Within HSE06 ΔSCF on r²SCAN geometries, a vacancy–N defect pair (VO–NO) in ZnGaInO₄ (P2/m) (Ga and Zn ordered in rows, charge +1, on the O site with 2 Ga at 1.88 to 2.15 Å and 2 Zn at 1.97 Å, atom: Ga with 3 O at 1.89 Å and 1 N at 1.90 Å, 1.9 Å from the defect) (remark: such values missed their lab check, which had only other elements) is found to have a ΔBE(Ga 2p) vs. defect-free bulk of 0.41 eV.
Within r²SCAN ΔSCF, a Ga atom (neighbours O at 1.85, 1.86 and 1.88 Å; H at 1.59 Å; nearest metal Ga at 3.03 Å; 1.59 Å from the defect) at an O vacancy holding one H (charge -1; as H on metal; the missing O was bonded to 3 Ga; nearest metals Ga at 1.3 Å, Ga at 1.8 Å, Ga at 2.5 Å, Ga at 3.0 Å and Ga at 3.1 Å) in amorphous Ga₂O₃ (a-Ga₂O₃) (remark: not checked against measurements; a learned potential made the glass; metals trap two of the electrons, and in HSE06 such forms are almost never as stable as charge +1; without the cell's charged background, about 0.2 eV higher per unit of positive charge) is found to have a Ga 2p BE shift vs. mean Ga BE of the defect-free film of 0.19 eV.